First-principles data

| crystal | space group | system | theory | average DOS within approximately ±0.4 eV of the Fermi level [states/eV per atom] |
|---|---|---|---|---|
| HfCoSi | Pnma, #62 | aluminum-for-cobalt substitution, 1/8 substitution | DFT-r2SCAN | 0.585 |